Computed values

At the rev-vdW-DF2 level, surface-bound Mo(NH₂)(HI)I₂ on (001)-oriented, Mo/N-terminated beta-phase Mo₂N (remark: close to its periodic image, so may depend on the cell's size; some starts fell apart, so it may be short-lived) shows a Mo–N bond length in the adsorbate of 2.16 Å and a N–H bond length in the adsorbate of 1.02 Å.